DFT results

At the MS0 level, MnAg4ZnAl2 [P4/mmm] shows a net magnetization of 0.50 μB/atom.
According to MS0, ordered ZnTe₀.₅Se₀.₅ [I4̄2d, No. 122] (remark: doubtful: it includes the strain energy of another functional's geometry) has an E_form of -0.55 eV/atom.
At the PBEsol+D3 level, silver gold fluoride (AgAuF₄) [Pmmm, No. 47] (1/1 superlattice) shows an electronic density of states near the Fermi level (within about 0.4 eV) of 0.490 states/eV per atom.
According to LDA, Hg₃S₂Se [Cc, No. 9] (remark: doubtful: it includes the strain energy of another functional's geometry) has an E_form of -0.30 eV/atom.